Calculated properties

crystal  symmetry  theory  result
Hf5CuSb3  P6_3/mcm  r²SCAN  mass density 12.16 g/cm³; energy relative to competing phases -22 meV per atom; cohesive energy (E_coh) 5.36 eV/atom; total DOS at the Fermi energy 0.42 per eV per atom
Cs3Au3Sb2  Cccm  r²SCAN  mass density 6.31 g/cm³; energy relative to competing phases 29 meV per atom; cohesive energy (E_coh) 2.73 eV/atom